With v2-sregTM, we obtain for a (101) film of CaCu4Zn4 (with a thickness of about 11 Å, orientation given in the ordered crystal's own axes) a calculated band gap of 0.00 eV.